First-principles data

compound & space group & system & method & net spin on the atom (in its Voronoi cell) [electrons] \\
\hline
diamond cubic silicon & Fd-3m, No. 227 & In_Si-V_Si associate, charge -1, spin 1, about D3d symmetry, nucleus: Si with 4 Si at 2.36 to 2.38 Å, 3.94 Å from the atom with the most spin, mean of 6 alike & DD-PBE0 on HSE06 geometries & 0.013 \\